DFT results

fluorine-terminated m-HfO2(001) with a bridging F density of 7.6 nm⁻², surface Hf atom (bonded to 4 O and 2 F, and to O of the adsorbate; 1.1 Å below the adsorbate-free surface's top heavy atom) beside intact adsorbed O3, θ = 0.95 nm⁻² by HSE06 ΔSCF on r²SCAN+rVV10 geometries (remark: its lab check passed, but had no case like this; one of several forms of this termination; the surface is metastable, as it has a lower form; its calibration, in a metal, may not carry over; less sure for a transition metal in a compound) => binding energy Eb of the hafnium 4f7/2 level with respect to the vacuum level of the surface without adsorbates (calibrated to one measured line) 22.79 eV